Computed values

formula & symmetry & case & theory & strain energy [meV per atom] & average in-plane normal stress (+ tensile, − compressive) [GPa] \\
\hline
Nb2Ru4CuAl3 & Amm2 & -1.6% biaxial strain in the (010) plane & PET-MAD-S 1.6 (machine-learned potential) & 7.368 & -5.354 \\